First-principles data

Formula  Space group  System  Theory  Remark  Formation energy from the elements [eV per atom]
Ti₂Ni₂GaP  R3m, No. 160  -  DFT (PBE)  -  -0.7
V2Ni3P2O14  P-1  -  PBE+U  -  -2.0
Mo₃Se₂S₄  -  2D sheet  DFT (PBEsol)  doubtful: it includes the strain energy of another functional's geometry  -0.9
RhNiCu  P3m1, No. 156  -  DFT (PBE)  -  0.1